First-principles data

When substitutional Al on the Ru site at the Σ5(310)[001] symmetric tilt grain boundary of CsCl-type RuAl (1.18 solute atoms per nm²) is calculated with DFT (PBEsol) (remark: not checked against measurements), the E<sub>seg</sub> at the most stable site vs. the same site type in bulk RuAl (negative if bound) is -1.07 eV.